DFT results

We ran PBEsol on SrCa3N2F2 [R-3m] and found that its Hill-averaged shear modulus G_H is 45.22 GPa, its E_VRH is 111.7 GPa, its highest zone-center phonon frequency of the computed cell is 502.6 1/cm, its ΔH_mix relative to Sr2NF (Fd-3m) and Ca2NF (Fd-3m) is 21.03 meV/atom, its ν (Hill average) is 0.235 and its v_L (polycrystal) is 6.070 km s⁻¹.
We ran PBEsol on Cd4SSe2Te [R3m] and found that its Hill-averaged shear modulus G_H is 15.00 GPa, its E_VRH is 40.91 GPa, its C11 is 74.52 GPa, its C12 is 39.76 GPa, its C13 is 35.47 GPa and its C33 is 80.78 GPa.
We ran vdW-DF-cx on Hf2TaSe4Te2 [P3m1] (+1% uniaxial strain along [1-100]) and found that its near-Fermi-level density of states (DOS, window half-width ≈ 0.2 eV) is 0.380 states/eV per atom.
When Hf2NbSe2Te4 [P3m1] is calculated with LDA, the near-Fermi-level density of states (DOS, window half-width ≈ 0.2 eV) is 0.404 states/eV per atom.